First-principles data

Compound  Symmetry  Functional  Result
triclinic FeRh2S4  P-1  GGA-PBEsol  calculated energy gap 0.00 eV
tetragonal Mg3Sn3S2Te4  P4mm  MACE-MPA-0 (machine-learned potential)  cell volume per atom 27.8 Å^3/atom